compound; symmetry; functional; result
monoclinic SnSr5S6; C2/m; r2SCAN+rVV10; "hole mass (at 6° from c) 2.0 m_e; hole mass (at 6° from the normal to the bc plane) 2.1 m_e; hole mass (along b) 9.6 m_e"
CaLaAu2Sb2; P63/mmc; r2SCAN+rVV10; "interband ε2 (3 eV) 14; interband ε2 (5 eV) 8.9"